Compound & Space group & Case & Method & Remark & Result \\
\hline
Ti (titanium) & P6$_3$/mmc & iridium on the titanium sublattice at the γ$_{us}$ configuration for (10-10) slip by 1/3[-12-10] & r2SCAN & this method probably overstates the magnetism & distance between iridium and its closest atom, for Ir on the site nearest the fault plane 2.468 Å; nearest-neighbor distance of Ir far from the fault 2.732 Å \\
Ir atom dissolved interstitially in amorphous Y$_2$Si$_2$O$_7$ & - & total cell charge +1, mean over cells of the lowest-energy site & r2SCAN & this method missed its lab check; a learned potential made the glass & shortest Ir–X distance (X = any atom) 2.03 Å \\
Ir atom dissolved interstitially in amorphous Hf$_2$Si$_2$O$_5$N$_2$ & - & total cell charge +3, mean over cells of the lowest-energy site & r2SCAN & this method missed its lab check; a learned potential made the glass & shortest Ir–X distance (X = any atom) 2.02 Å \\
an extra Ir atom in borophosphosilicate glass with three B and two P to 14 Si & - & charge +3, mean over cells' lowest sites & r2SCAN & this method missed its lab check; the glass is a bond-switching model & shortest Ir–X distance (X = any atom) 1.98 Å \\